Calculated properties

Task: estimate the r2SCAN-L result for AlPt₂TiSr (I4̄m2).
Answer: formation energy from the elements -0.90 eV atom⁻¹

Task: estimate the PBEsol result for AlZnBa₄ (P4/mmm).
Answer: formation energy from the elements -0.11 eV atom⁻¹

Q: What does TPSS give for In6Bi3Te2Se (C2/m) (remark: doubtful: it includes the strain energy of another functional's geometry)?
A: The formation energy from the elements is -0.14 eV atom⁻¹.

Task: estimate the PBEsol result for Ca₃BN₃ (P4/mmm).
Answer: formation energy from the elements -1.16 eV atom⁻¹

Task: estimate the PBEsol result for RbSbF₆ (Fm3̄m).
Answer: formation energy from the elements -2.59 eV atom⁻¹

Q: What does PBEsol give for Rb3At2IBr3Cl3 (Cm)?
A: The formation energy from the elements is -1.16 eV atom⁻¹.

Task: estimate the rSCAN result for Ti₃WSi₄ (Pmm2) (remark: doubtful: it includes the strain energy of another functional's geometry).
Answer: formation energy from the elements -0.36 eV atom⁻¹

Q: What does LDA give for Nb₄B₂SnTe (P6̄m2)?
A: The formation energy from the elements is -0.50 eV atom⁻¹.

Q: What does PBEsol give for MgKRbCl₄ (I4mm)?
A: The formation energy from the elements is -1.99 eV atom⁻¹.

Task: estimate the optPBE-vdW result for AuYCa₂O₆ (Fm3̄m).
Answer: formation energy from the elements -2.16 eV atom⁻¹

Task: estimate the PET-MAD-S 1.6 (machine-learned potential) result for ZnCdSSe (P4̄m2).
Answer: formation energy from the elements -0.85 eV atom⁻¹

Task: estimate the r2SCAN result for Li₂NaKS₂ (P4mm).
Answer: formation energy from the elements -1.41 eV atom⁻¹